## silicon (amorphous, hydrogenated, 10 at.% H, cell formula H12Si108), reaction Si-Si + H2O → Si-OH + H-Si of one molecule with one Si-Si bond, cleaving one typical 2.37 Å bond, attacked Si 4-fold and leaving Si 4-fold coordinated by Si, angles to the bond at the leaving atom 90°, 96° and 116°
r2SCAN on r2SCAN+rVV10 geometries results
remark: not checked against measurements; a learned potential made the glass; some cells of the glass have a lower form
encounter complex energy relative to the infinitely separated molecule and glass: 1.62 eV

## the reaction cyclo[C(CH3)CH2CHCHCHCH]* → PhMe* + H* on Mo(110)
RPBE//rev-vdW-DF2 results
activation barrier relative to the adsorbed reactant: 0.09 eV

## [CrO2F2(OH)]⁻ in aqueous solution, five-coordinate TBP, S = 0
ωB97M-V/SMD//B3LYP-D4 with no outer waters results
energy of the highest occupied molecular orbital: -11.210 eV
LUMO eigenvalue (state may have diffuse character): -1.678 eV
gas-to-solution transfer energy (continuum solvent model): -234.4 kJ mol⁻¹
dipole moment relative to the centre of mass: 1.41 D

## vapor-phase oxidative addition (OA) step Ru(CO)4 + HI → RuHI(CO)4
ωB97X-D3(BJ) results
internuclear distance R(I-H) of the ruptured bond in the reaction product: 3.05 Å
I–H Mayer bond order in the product (broken bond): 0.00
length of the newly formed Ru–I bond in the product: 2.69 Å
Mayer bond order of the new Ru-I bond in the product: 0.81
length of the newly formed Ru–H bond in the product: 1.61 Å
Mayer bond order of the new Ru-H bond in the product: 0.84

## As dangling bond (backed by three Ga) with added H near the interface of HfO2 on GaAs(110), 0.9 Å from interface 1 into the GaAs, whose upper (110) face abuts HfO2
HSE results
remark: one site in one model; a lower structure may be missing; not checked against measurements
passivation energy referenced to molecular H2 (negative = exothermic, EF at mid-gap of GaAs): 0.50 eV

## initially bare amorphous Al2O3, after replacing 7.2 O per nm² by 2 Cl each, reaction O(surface) + 2 HCl(g) → 2 Cl(surface) + H2O(g), 1.11 nm² cell
(RPA+rSE)@PBEsol//r2SCAN+rVV10 results
remark: not checked against measurements; a rebuilt layer, which a real surface needn't reach; one patch of a glass that a learned potential made
avg. reaction energy, zero to current coverage: -0.49 eV

## bare Nb(110), etch step XeF2(g) → F (on 3 Nb) + XeF (on 3 Nb) (XeF2 breaking its Xe-F bond), 1.23 nm² cell
r2SCAN+rVV10 results
zero-point vibrational energy correction to the reaction energy, separated reactants to product: -0.01 eV

## lone Bi atom on a free-standing graphene membrane with a divacancy, 4 of its perimeter carbon atoms being replaced by O
HSE06+rVV10 on r2SCAN+rVV10 geometries results
remark: the same calculation in r2SCAN+rVV10 missed its lab check
Eb at the lowest-energy site, relative to the free atom (positive = bound): 0.21 eV
ETS − E_free atom for penetration through the sheet: 2.12 eV
ΔE at the most stable site, relative to an adatom on the defect-free sheet: -0.01 eV
energy relative to an adatom on the pristine sheet at the transition state for passing through: 2.32 eV

## interstitial Cl in amorphous In-Zn oxide (In:Zn = 1:5), at a site where it rests at charge -1 as a chloride ion, with Cl bonded to Zn at 2.45 Å, Zn at 2.46 Å, Zn at 2.51 Å, In at 2.73 Å, Fermi level at the conduction band minimum, against ½Cl2
HSE results
remark: a learned potential made the glass; not checked against measurements; one site in one model
ΔEf (charge -1): -0.51 eV

## interstitial H in amorphous In-Zn oxide (In:Zn = 1:1), mean over 6 sites with 1 In + 2 Zn around the hydroxyl's O, Fermi level at the conduction band minimum, against ½H2
HSE results
remark: a learned potential made the glass; not checked against measurements
ΔEf (charge +1): -1.11 eV

## amorphous In2O3, O atom (bonded to 4 In; 2.99 Å from the defect) at interstitial H (charge -1; as H on metal; nearest metals In at 1.9 Å, In at 1.9 Å, In at 2.6 Å, In at 2.6 Å and In at 3.8 Å)
r²SCAN results
remark: not checked against measurements; a learned potential made the glass; usually not the lowest form at this charge; without the cell's charged background, about 0.2 eV higher per unit of positive charge; with the core hole its sign may differ
initial-state contribution to the O 1s binding energy shift from the average over O atoms in the defect-free film: 0.12 eV
initial-state contribution to the O 1s binding energy shift, referenced to the same atom with no defect present: 0.04 eV

## step in which adsorbed N2H4 and adsorbed Cl react to give adsorbed NH2NH and adsorbed HCl on Rh(211)
RPBE//rev-vdW-DF2 results
remark: freeing the products takes more than this barrier; a reactant or product has no intact minimum
activation energy relative to the separately adsorbed reactants: 1.44 eV

## gaseous HfH(vinyl)3, name: hydridotrivinylhafnium
PBE0-D3(BJ)//ωB97X-D3(BJ) results
remark: not checked against measurements
IP_vert: 9.29 eV
adiabatic ionization potential with rearrangement of the cation: 6.36 eV
EA (adiabatic, to the rearranged anion): 0.43 eV
anion VDE (rearranged anion structure): 0.67 eV

## diamond cubic Si (space group Fd-3m), Au on Si's site, charge 0, spin 1/2, about C1 symmetry, nucleus: Si with 3 Si at 2.30 to 2.39 Å and 1 Au at 2.41 Å, 3.82 Å from the atom with the most spin
r2SCAN on HSE06 geometries results
remark: not the lowest state that a search found; the ground state is unsure
net unpaired spin inside the atomic Voronoi polyhedron: -0.056 electrons

## bare (111) face of copper, reaction [C4H9O3P]H* + RuCp2 → [C4H9O3P]Ru(C5H5)* + CpH (RuCp2 = bis(cyclopentadienyl)ruthenium) at a full inhibitor layer of butylphosphonic acid (bound by BuPO3H2 → PC4H10O3* + ½ H2; 5.4 per nm²), less one molecule per cell,, lateral cell area 1.48 nm², under 10 Pa of gas
transition-state theory on rev-vdW-DF2//r2SCAN+rVV10 results
remark: not checked against measurements; a higher saddle may lie on the way; from a constrained structure, not a true saddle; the product can fall back, so it assumes a further step that takes 1 s; the reference layer relaxed to a lower form; with estimated vibrations
log10(net TOF / s⁻¹) at 150 °C, without competing reactions: -37.6
log10(net TOF / s⁻¹) at 250 °C, without competing reactions: -30.1
log10(net TOF / s⁻¹) at 350 °C, without competing reactions: -24.8

## a free-standing (101) film of 8 cation layers cut from polar orthorhombic (Pca21) ZrO2, polar axis c, with 4 H2O taken up on each face and 1 × (H⁺ taken off on the positive face and H⁺ added on the negative face) per 37 Å² cell
r2SCAN+rVV10 results
remark: not checked against measurements
cation layer 1 effective coordination number (layers numbered from the +P face): 6.6
cation layer 2 effective coordination number (layers numbered from the +P face): 6.6
cation layer 3 effective coordination number (layers numbered from the +P face): 6.7
cation layer 4 effective coordination number (layers numbered from the +P face): 6.7
cation layer 5 effective coordination number (layers numbered from the +P face): 6.8
cation layer 6 effective coordination number (layers numbered from the +P face): 6.7

## CO(ad) → C(ad) + O(ad) on Ru(10-15) (CO precoverage: 8.9 nm⁻²), supercell area of 1.35 nm²
RPBE//rev-vdW-DF2 results
remark: not checked against measurements; the layer rearranges into a higher form than its reference, and a lower one may exist; the search may have missed a lower arrangement of the layer
reaction energy relative to isolated adsorbed species, without coadsorbate interactions: 0.00 eV

## Al2Cu (space group I4/mcm), H at a vacancy trap on the Cu sublattice, Cu vacancy creation plus H insertion beside 2 Al, chemical potentials set by H2 gas and pure copper
r2SCAN+rVV10 on rescaled r2SCAN geometries results
remark: not checked against measurements; a site further from the vacancy may bind it more
dissolution energy neglecting zero-point vibrations: 1.57 eV
impurity solution energy after r2SCAN zero-point correction: 1.63 eV

## bare alpha-MoO3(010), ligand transfer O* + Hacac → O-H* + acac*, which hands acac to a top Mo atom (originally bonded to 6 O), 1.29 nm² supercell
r2SCAN+rVV10 results
remark: not checked against measurements; the slab may be too thin
activation energy from the adsorbed state: 0.99 eV
transition state energy with respect to the separated reactants: 0.58 eV
reverse barrier: 0.58 eV
highest overall barrier between any state and a later state on the energy profile: 0.99 eV

## amorphous In-Ga-Zn oxide (In:Ga:Zn = 2:1:1), O atom (bonded to 3 In and 1 Ga at 1.92 to 2.42 Å), defect-free, quenched sample 2
HSE06 on r2SCAN geometries results
remark: such values missed their lab check; a learned potential made the glass
C_Q (e²qQ/h) of ¹⁷O: 1.47 MHz

## clean (110) surface of RuAl, C atom (bonded to O and Mo; one of 3 alike) of intact adsorbed Mo(CO)6, coverage 1.00 × 10¹⁴ cm⁻²
PBEsol ΔSCF on r2SCAN+rVV10 geometries results
remark: not checked against measurements; at best metastable, as a reacted form is lower
chemical shift ΔEb of the C 1s photoelectron line after adding the work function of the surface without adsorbates, taking C attached to O and Mo in gas-phase Mo hexacarbonyl as zero: -2.65 eV

## a-InGaZnO4 cooled at a rate of 270 × 10¹² K/s, O atom (bonded to 1 In, 1 Ga and 1 Zn; 3.45 Å from the defect) at interstitial H (charge -1; as a hydroxyl; nearest metals In at 2.7 Å, In at 2.8 Å, Ga at 3.2 Å, In at 3.5 Å and Zn at 3.5 Å)
r²SCAN results
remark: such values missed their lab check; a learned potential made the glass; it may ionize in a larger cell; metals trap two of the electrons, and in HSE06 such forms are almost never as stable as charge +1
C_Q (e²qQ/h) of ¹⁷O: 5.86 MHz
η (EFG): 0.40

## gas-phase reaction PdCp2 → PdCp + Cp
CCSD(T)//PBE0-D3(BJ) results
remark: not checked against measurements; a ground state's spin is unsure; a structure keeps a stray imaginary mode
enthalpy of bond dissociation at 298 K: 265.0 kJ mol⁻¹

## SiH3N(CH3)2* dissociation to N(CH3)2* + SiH3* on NiSi2(111)-Si
optB88-vdW//rev-vdW-DF2 results
remark: not checked against measurements
reaction energy relative to isolated adsorbed species, without coadsorbate interactions: -0.50 eV